Task: estimate the RPBE//r2SCAN+rVV10 result for the reaction C3H7O* + H2 → iPrOH + H* at a full inhibitor layer of isopropanol (bound by iPrOH → C3H7O* + ½ H2; 3.8 per nm²) on clean Ru(0001) (1.57 nm² cell) (remark: r2SCAN+rVV10 missed its lab check on layers' densities and losses; a lower path may exist; the adsorbed molecule has a nearly broken bond).
Answer: E_TS − E_IS, with the adsorbed state as initial state (IS) 0.37 eV

Q: What does r2SCAN+rVV10 give for the reaction Si(OH)(OtBu)3 → Si(OtBu)3* + OH* (Si(OH)(OtBu)3 = tris(tert-butoxy)(hydroxy)silane) at a full inhibitor layer of butanethiol (bound by BuSH → C4H9S* + ½ H2; 6.1 per nm²) on clean W(110) (1.48 nm² cell) (remark: not checked against measurements; a surface atom is drawn up, over an unknown barrier; from a constrained structure, not a true saddle; its electronic state is in doubt)?
A: The apparent activation energy relative to the separated reactants is 9.54 eV, the E_TS − E_IS, with the adsorbed state as initial state (IS) is 10.18 eV and the increase in TS energy caused by the inhibitor, relative to the uninhibited surface, each at its best site is 11.50 eV.

Q: What does r2SCAN+rVV10 give for the reaction Ru(C6H6)(chd) → Ru(C6H6)* + chd (Ru(C6H6)(chd) = (benzene)(1,3-cyclohexadiene)ruthenium) on TiN(111), with a full layer of O in the places of the next N, and H on one O in three (0.93 nm² cell) (remark: crowded by its periodic images; its electronic state is in doubt)?
A: The transition-state Bader charge of the reacting O atom is -1.29 e and the transition-state Bader charge of the reacting Ru atom is 0.68 e.

Q: What does transition-state theory on rev-vdW-DF2//r2SCAN+rVV10 give for the reaction [C7H17NO2Si]H* + Hf(NMe2)4 → [C7H17NO2Si]Hf(NMe2)3* + HNMe2 (Hf(NMe2)4 = tetrakis(dimethylamido)hafnium) at a full inhibitor layer of (3-aminopropyl)triethoxysilane (bound by APTES + H* → SiC7H18NO2* + C2H6O; 1.7 per nm²) on amorphous HfO2 with 6.7 OH per nm² (1.19 nm² cell, gas at 10 Pa) (remark: not checked against measurements; one patch of a glass that a learned potential made; with estimated vibrations)?
A: The log10 of the site-normalised net rate (s⁻¹) at 150 °C, parallel reactions not considered is -2.5, the log10 of the site-normalised net rate (s⁻¹) at 250 °C, parallel reactions not considered is -3.4 and the log10 of the site-normalised net rate (s⁻¹) at 350 °C, parallel reactions not considered is -4.0.

Q: What does transition-state theory on rev-vdW-DF2//r2SCAN+rVV10 give for (tert-butylimido)tris(dimethylamido)tantalum adsorbed on a full inhibitor layer of (dimethylamino)trimethylsilane (bound by SiMe3(NMe2) + H* → SiC3H9* + C2H7N; 2.8 per nm²), less one molecule per cell, on amorphous SiO2 with 4.1 OH per nm² (1.45 nm² cell) (remark: not checked against measurements; one patch of a glass that a learned potential made; the slab has a lower form; with estimated vibrations)?
A: The log10 of the rate coefficient for molecular desorption in s⁻¹ at 150 °C is 12.9.

Q: What does transition-state theory on optB88-vdW//r2SCAN+rVV10 give for the reaction Cu(dmap)2 → C10H23CuN2O2* + H* (by C-H scission; Cu(dmap)2 = bis(1-dimethylamino-2-propoxo)copper) on bare Cu(111) (1.48 nm² cell, gas at 10 Pa) (remark: r2SCAN+rVV10 missed its lab check on sticking probabilities; a lower, reacted state exists; with estimated vibrations)?
A: The E_a(from adsorbed state, 250 °C) in the Arrhenius rate law is 0.97 eV, the log10 of the first-order rate constant for reaction of the adsorbed species, in s⁻¹, at 250 °C is 3.5, the common logarithm of the rate coefficient for the reverse process (per second) at 250 °C is 7.9 and the lg of the reactive collision probability at the surface at 250 °C is 0.0.